Calculated properties

| Formula | Symmetry | System | Method | Remark | Result | measured |
|---|---|---|---|---|---|---|
| orthorhombic NiSi (nickel monosilicide) | Pnma, orthorhombic | (011) face, outer planes as cut: Ni2/Si2/Si2/Ni2 at depths of 0.0/0.8/1.7/2.5 Å, axes: 5.2 × 3.4 × 5.6 Å | optB88-vdW//rev-vdW-DF2 | not checked against measurements | work function Φ 4.70 eV | NiSi (Pnma): work function = 4.82 eV |
| the aqueous equilibrium [Zr(OH)2(H2O)6]²⁺ + NH2OH ⇌ [Zr(NH2O)(OH)(H2O)5]²⁺ + 2 H2O | - | ligand, in any protonation state: hydroxylamine | r²SCAN-D4/SMD//B3LYP-D4 with no outer waters | not checked against measurements, and ωB97M-V/SMD's mean absolute error on binding constants is 8.1 log units | log K at 25 °C 8.3 | - |
| a-In-Zn-O (cation ratio In:Zn = 1:3) | - | Zn atom (neighbours O at 1.97, 2.01, 2.02 and 2.03 Å; H at 1.74 Å; nearest metal Zn at 2.86 Å; 1.74 Å from the defect) at interstitial H (charge 0; as H on metal; nearest metals Zn at 1.7 Å, Zn at 1.8 Å, Zn at 2.5 Å, Zn at 2.8 Å and Zn at 2.8 Å) | r2SCAN meta-GGA | a learned potential made the glass; the structure isn't a minimum in HSE06; the isotropic part lacks core polarization; this form is never the stable one in HSE06 | ⁶⁷Zn isotropic hyperfine parameter A_iso -47.4 MHz; ⁶⁷Zn hyperfine principal value (smallest in magnitude) -32.0 MHz; intermediate-magnitude principal value of the ⁶⁷Zn hyperfine tensor -47.4 MHz; principal ⁶⁷Zn hyperfine coupling constant of largest magnitude -62.9 MHz | - |
| TiN(100) (clean surface) | - | reaction [C6H5N]H* + MoF6 → [C6H5N]MoF5* + HF at a full inhibitor layer of aniline (bound by aniline → C6H6N* + ½ H2; 4.5 per nm²), 1.78 nm² surface unit cell | rev-vdW-DF2//r²SCAN+rVV10 | not checked against measurements | energy change of reaction from isolated reactants to adsorbed products 0.44 eV; overall reaction energy, separated reactants to separated products 0.04 eV | - |
| a-InGaZnO₄ (low density, 4.75 g/cc) | - | O atom (bonded to 2 In and 2 Zn at 1.99 to 2.31 Å), pristine, quenched model 3 | LAK on r²SCAN geometries | such values missed their lab check; a learned potential made the glass | ¹⁷O quadrupolar coupling constant C_Q 2.24 MHz | - |
| scission of the Si–N bond in a corner Si(OH)-NH moiety of the Si₄(NH)₆ cage, a molecular model of silicon nitride with H substituents at the remaining corners, by aqueous F⁻ | - | with 3 extra explicit water molecules and 1 M etchant, via an associative route | ωB97M-V/C-PCM//B3LYP-D4 | this method missed its lab check; ωB97M-V's Si-N barriers are far below those from measured etch rates | largest free energy barrier at 25 °C measured from the reactants or any preceding minimum 59.0 kJ/mol; log10 of the Eyring rate constant per bond (s⁻¹) at 25 °C and 1 M etchant 2.5 | - |
| a-In-Zn-O (cation ratio In:Zn = 1:1) | - | O atom (bonded to 2 In and 2 Zn; 3.16 Å from the defect) at an O vacancy (charge +2; the missing O was bonded to 1 In and 3 Zn; nearest metals Zn at 2.3 Å, Zn at 2.3 Å, Zn at 2.5 Å, In at 2.5 Å and Zn at 3.0 Å) | r2SCAN meta-GGA | such values missed their lab check; a learned potential made the glass | ¹⁷O quadrupolar coupling constant C_Q 3.03 MHz; EFG asymmetry parameter η 0.22 | - |
| Si substituting for Mo at the (112)[1-10] symmetric tilt grain boundary in C11b MoSi2 | - | 4.89 solute atoms per nm² | r²SCAN + Landauer transport | this method missed its lab check on pure metals' clean boundaries; may not be converged; sensitive to the cell, as the crystal has few channels | change in specific resistance relative to the clean grain boundary -6.9 fΩ m²; resistance-area product 7.95 fΩ m²; 1 − T̄ (T̄ = mean electron transmission probability) 50.8 %; Landauer G/A 0.06399 ×10¹⁵ S/m² | - |